fluorinated w-ZnO(10-10), 11.9 F nm⁻², F atom (in C5HF6O2; bonded to C; one of 6 alike) of reacted hexafluoroacetylacetone (enol) (split into C5HF6O2 (on Zn) and H (on O)), areal coverage of 0.75 per square nanometer | r²SCAN on r²SCAN+rVV10 geometries (remark: the surface is metastable, as it has a lower form; other products may be lower) | initial-state Bader charge of F (no core hole) -0.65 e | q$_{Bader}$(F) with the core hole (hole charge included) 0.07 e | core-hole-induced increase in the adsorbate's Bader electron count (overestimates CT) 0.11 | initial-state F 1s CLS range over like atoms (max − min) 0.16 eV